Calculations on OsSbSe in #14 with a photodiode's simulation (drift-diffusion, with HSE06's gap and AMSET on r2SCAN's bands) yield a bandwidth-efficiency product of 0.00 GHz and a QE (λ = 780 nm) of 0.00 %. With a photodiode's simulation (drift-diffusion, with HSE06's gap and AMSET on r2SCAN's bands), we obtain for Sr(OH)2 (strontium hydroxide) in #62 a bandwidth-efficiency product of 0.00 GHz and a QE (λ = 670 nm) of 0.00 %. With a photodiode's simulation (drift-diffusion, with HSE06's gap and carriers and r2SCAN's spectrum), we obtain for GaSc3O6 in #148 a bandwidth-efficiency product of 0.00 GHz and a QE (λ = 850 nm) of 0.00 %. With a photodiode's simulation (drift-diffusion, with HSE06's gap and carriers and r2SCAN+rVV10's spectrum), we obtain for ordered ZnSiAs0.5P1.5 in #5 a bandwidth-efficiency product of 0.00 GHz.